Calculated properties

| compound | symmetry | case | expt. | functional | result |
|---|---|---|---|---|---|
| Ni3GaC | Pm-3m | - | - | DFT-r2SCAN | calculated density 8.15 g/cm^3; decomposition energy (negative if stable) 158 meV per atom; cohesive energy Ec 4.95 eV per atom; total density of states (TDOS) at EF 0.42 per eV per atom |
| NaNdS2 | R-3m | - | - | DFT-r2SCAN | calculated density 3.93 g/cm^3; decomposition energy (negative if stable) -88 meV per atom |
| Ta3CN | P3m1 | - | - | DFT-r2SCAN | calculated density 15.03 g/cm^3; decomposition energy (negative if stable) 131 meV per atom; cohesive energy Ec 8.09 eV per atom; total density of states (TDOS) at EF 0.14 per eV per atom |
| antimony(III) oxychloride | C2/m | - | SbOCl (P21/c): density = 4.31 g/cm³ | DFT-r2SCAN | calculated density 4.18 g/cm^3; decomposition energy (negative if stable) 9 meV per atom; cohesive energy Ec 3.51 eV per atom |
| PbFCl-type calcium hydride chloride | - | - | density = 2.45 g/cm³ (PbClF type, 298 K) | r²SCAN+rVV10 | calculated density 2.59 g/cm^3; decomposition energy (negative if stable) -42 meV per atom; cohesive energy Ec 3.76 eV per atom |
| CaAg2GeS4 | I222 | - | - | DFT-r2SCAN | calculated density 4.33 g/cm^3; decomposition energy (negative if stable) 32 meV per atom; cohesive energy Ec 3.76 eV per atom |
| AgPt3O6 | Cmmm | - | - | DFT-r2SCAN | calculated density 11.21 g/cm^3; decomposition energy (negative if stable) -18 meV per atom; cohesive energy Ec 4.28 eV per atom; total density of states (TDOS) at EF 0.23 per eV per atom |
| LiIn3Bi | P4mm | - | - | r²SCAN+rVV10 | calculated density 7.50 g/cm^3; decomposition energy (negative if stable) 25 meV per atom; cohesive energy Ec 2.58 eV per atom; total density of states (TDOS) at EF 0.37 per eV per atom |
| PtBa8 | I4/mmm | - | - | DFT-r2SCAN | calculated density 3.99 g/cm^3; cohesive energy Ec 2.67 eV per atom |
| Sn2Hg2BaK | P-3m1 | - | - | DFT-r2SCAN | calculated density 6.57 g/cm^3; decomposition energy (negative if stable) 62 meV per atom; cohesive energy Ec 2.17 eV per atom; total density of states (TDOS) at EF 0.53 per eV per atom |
| rock-salt rubidium fluoride | Fm-3m | - | density = 3.844 g/cm³ (NaCl structure, 298 K, X-ray density, X-ray diffraction), cohesive energy = 717 kJ/mol (heats of formation) | DFT-r2SCAN | calculated density 3.88 g/cm^3; decomposition energy (negative if stable) -527 meV per atom; cohesive energy Ec 3.68 eV per atom |
| W2Sr3O9 | C2/c | - | - | DFT-r2SCAN | calculated density 7.11 g/cm^3; decomposition energy (negative if stable) 17 meV per atom; cohesive energy Ec 6.26 eV per atom |
| strontium nitride fluoride | R-3m | - | - | DFT-r2SCAN | calculated density 4.59 g/cm^3; decomposition energy (negative if stable) -56 meV per atom; cohesive energy Ec 4.39 eV per atom |
| TlK2Te6 | Imm2 | - | - | r²SCAN+rVV10 | calculated density 5.18 g/cm^3; decomposition energy (negative if stable) 56 meV per atom; cohesive energy Ec 2.62 eV per atom; total density of states (TDOS) at EF 0.23 per eV per atom |
| TaRu3C | Pm-3m | - | - | DFT-PBEsol | calculated density 12.81 g/cm^3; total density of states (TDOS) at EF 0.66 per eV per atom |
| Sn2Al3Zn3Li12 | R3m | ISPIN = 1 | - | DFT-r2SCAN | calculated density 3.13 g/cm^3; cohesive energy Ec 2.33 eV per atom; total density of states (TDOS) at EF 0.232 per eV per atom |